Computed values

C₁₄H₂₄Ge₂ (C2/m, No. 12), under an applied pressure of 1 GPa; sX-LDA; calculated band gap: 5.06 eV
C₁₀H₁₂As₂O₄ (P-1, No. 2); BEEF-vdW; atomic volume: 12.5 Å³/atom